Simulation summary

We ran EV93 on ordered Pb2SnSTe1.5Se0.5 (Amm2) and found that its directional harmonic mean hole mass ⟨1/mh*⟩⁻¹ is 0.275 mₑ.

We ran r2SCAN-L on substitutional cadmium on the gallium site (CdGa) in Sc5Ru4Ga (P4/mmm) (site fraction 1/4) (remark: doubtful: it includes the strain energy of another functional's geometry) and found that its ΔE_sub is 0.71 eV.

When substitutional iodine on the tellurium site (ITe) (site 1 of 3) in Hf5Te8 (C2/m) (site fraction 1/16) is calculated with DFT-r2SCAN, the length of lattice vector a is 13.32 Å, the cell length b is 8.103 Å, the c-axis lattice parameter is 9.615 Å, the ⟨d⟩ from the doped site to its 4 NNs is 3.102 Å and the volume change per atom is 0.135 %.

When Mg3Be3NiO8 (C2/m) is calculated with HSE12, the computed bandgap is 3.85 eV.

When a neutral cobalt monovacancy (VCo) in a sheet of cobalt(III) chloride (Cl-rich case, periodic cell with 32 atoms) is calculated with DFT-PBEsol, the defect formation enthalpy ΔHf is 1.40 eV.

When a neutral Zr vacancy in a sheet of ZrSeTe (36-atom cell) is calculated with DFT-HSE06, the computed largest spacing between adjacent energy levels near the Fermi level is 1.119 eV and the computed energy separation between the highest filled and lowest empty states is 1.119 eV.

When Zr2NbVO8F2 (Cm) is calculated with DFT-HSE06, the E_form is -3.15 eV per atom.

We ran r2SCAN+D3(BJ) on a nanosheet of InGa5Te4S2 (Cm) (layer count 1) and found that its directional harmonic mean hole mass ⟨1/mh*⟩⁻¹ is 0.317 mₑ.

When La3RhNi2Sn3(10-10) surface (P-62m) (6.4 Å slab) is calculated with HISS (remark: doubtful: it includes the strain energy of another functional's geometry), the surface formation energy is 1.18 J/m2.

We ran DFT-HSE06 on LaNiAs2(100) surface (P4/nmm) (4.0 Å slab) (remark: doubtful) and found that its workfunction is 4.31 eV.

When ordered Ta0.375Nb0.625Co (Cm) is calculated with DFT-r2SCAN, the volume per atom is 14.1 A^3/atom.

When HfSnSe2Te2 (C2/m) is calculated with r2SCAN-L (remark: doubtful: it relaxed to a cell whose proportions differ from the given one's by over 8%), the volume per atom is 31.4 A^3/atom.

We ran DFT-HSE06 on YFeF6 (C2/m) (remark: doubtful) and found that its CBM effective mass is 6.14 mₑ.

When Sb substituting for Se (next to 3 Cd and 1 Zn) in Cd2ZnSeTe2 (P3m1) (1 in 6) is calculated with DFT-r2SCAN (remark: doubtful: the moment doesn't fit the electron count, so bands are partly filled on this k-mesh), the total magnetic moment per cell is 0.555 Bohr magnetons and the maximum atom-resolved spin moment is 0.099 Bohr magnetons.

When Sc3Ni2Ga(110) surface (P4/mmm) (9.0 Å slab) is calculated with DFT-PBEsol, the workfunction is 3.59 eV.

We ran DFT-r2SCAN on a (11-20) film of BaAuGa2 (about 9 Å thick (on the ordered crystal's own axes), with Cd for the outermost Ga) and found that its N(E) within ~0.2 eV of EF is 0.609 states/eV per atom.